Calculations on the (001) facet of PbO<sub>2</sub> (space group Pnma) (thickness t = 14.1 Å) with LDA (remark: doubtful: the gap is so narrow that the bands may be crossed or inverted) yield a calculated band gap of 0.14 eV. Experiment gives bulk PbO2 (β, P42/mnm) an optical gap of 1.7 eV.
Calculations on a (110) slab of CaMgY<sub>2</sub> (ca. 8 Å thick, in the ordered crystal's own setting) with HSE06 yield a calculated band gap of 0.00 eV.
Calculations on Sc<sub>2</sub>LiAgSe<sub>4</sub> (space group Ima2) with HSE06 yield a calculated band gap of 1.54 eV.
Calculations on K<sub>2</sub>PtH<sub>4</sub> (space group P4<sub>2</sub>/mnm) with TM yield a calculated band gap of 3.13 eV.
Calculations on the (110) surface of ScTi2Ru3 (space group P4/mmm) (8.7 Å film) with PBEsol yield a calculated band gap of 0.00 eV.
With r²SCAN, we obtain for Hf<sub>3</sub>Rh<sub>2</sub>NiGa<sub>3</sub> (space group P-62m) a calculated band gap of 0.00 eV.
Calculations on the (010) surface of CdHg2Te3 (space group Cc) (6.9 Å film) with HISS yield a calculated band gap of 1.86 eV.
Calculations on the (110) surface of CaMgAuIn (space group Cmc21) (8.2 Å film) with HSE06 yield a calculated band gap of 0.00 eV.
Calculations on Ag<sub>8</sub>Al<sub>3</sub>Ga<sub>3</sub> (space group Pm) with PBEsol yield a calculated band gap of 0.00 eV.
With HISS+SOC, we obtain for Hf<sub>3</sub>ZrSe<sub>6</sub>Te<sub>2</sub> (space group Cm) a calculated band gap of 0.48 eV.
Calculations on the (11-20) facet of Ga<sub>3</sub>BN<sub>2</sub>P<sub>2</sub> (space group P3m1) (thickness t = 8.3 Å) with MGGAC yield a calculated band gap of 1.45 eV.
With PBEsol, we obtain for the (010) facet of In<sub>5</sub>NP<sub>3</sub>As (space group Cm) (thickness t = 8.1 Å) a calculated band gap of 1.02 eV.
Calculations on a (10-11) slab of AgCu<sub>2</sub>Sn<sub>4</sub> (film thickness ~7 Å, plane indexed on the ordered lattice, In replacing the outermost Sn atoms) with optPBE-vdW yield a calculated band gap of 0.00 eV.
With MS-B86bl, we obtain for a (110) slab of HfFeRhAl (~9 Å thick, outermost Al replaced by Tl) a calculated band gap of 0.00 eV.
Calculations on the (110) facet of CoPtCu<sub>2</sub> (space group P4mm) (thickness t = 3.8 Å) with HSE06 yield a calculated band gap of 0.00 eV.
Calculations on the (100) surface of arsenopyrite-type RhP2 (space group P21/c) (10.6 Å film) with HSE06 yield a calculated band gap of 0.32 eV. In experiments on bulk RhP2 (P21/c), the optical gap is 1.0 eV (300 K, direct, approximate).